Simulation summary

| Crystal | System | Theory | Remark | Zero-point correction to the reaction energy (from the separated reactants to the separated products) [eV] |
|---|---|---|---|---|
| Si(110) with a monolayer of H (one on each outermost Si atom) | etch step (*Si)(*SiH)2Si• + XeF2(g) → (*Si)(*SiH)2SiF + XeF(g) (the dangling bond taking F from XeF2), 1.25 nm² surface cell | r2SCAN+rVV10 | other bonds change too | 0.00 |